Calculated properties

La<sub>10</sub>Se<sub>19</sub> (space group P4<sub>2</sub>/n, tetragonal) by r²SCAN+rVV10 → volume 26.4 Å³ per atom
ZnSbO<sub>2</sub>Cl (space group P2<sub>1</sub>/c, monoclinic) by r²SCAN+rVV10 → volume 18.6 Å³ per atom
AsS<sub>2</sub> (space group C2/m, monoclinic) by r²SCAN+rVV10 → volume 21.5 Å³ per atom
Bi<sub>6</sub>VO<sub>12</sub> (space group R-3, rhombohedral) by r²SCAN+rVV10 → volume 14.4 Å³ per atom
BaScO<sub>3</sub> (space group Pm-3m, cubic) by DFT-PBEsol → volume 14.2 Å³ per atom
Ta<sub>8</sub>Zn (space group I4/mmm, tetragonal) by r²SCAN+rVV10 → volume 17.5 Å³ per atom
KBi<sub>4</sub>Cu<sub>3</sub>W<sub>8</sub>O<sub>32</sub> (space group P-1, triclinic) by DFT-HSE06 → volume 13.7 Å³ per atom
Ho<sub>3</sub>Ni<sub>6</sub>Si<sub>2</sub> (space group Im-3m, cubic) by DFT-r2SCAN → volume 14.8 Å³ per atom
Nb<sub>2</sub>IrAl<sub>3</sub> (space group P6<sub>3</sub>/mmc, hexagonal) by DFT-r2SCAN → volume 15.4 Å³ per atom
Sr<sub>24</sub>Sn<sub>3</sub>CO<sub>32</sub> (space group Pm-3m, cubic) by r²SCANh → volume 16.9 Å³ per atom
ZnGaPS (space group R3m) by DFT-r2SCAN → volume 20.0 Å³ per atom
MgCoAs<sub>2</sub>O<sub>7</sub> (space group P2<sub>1</sub>/c, monoclinic) by r²SCAN+U → volume 12.2 Å³ per atom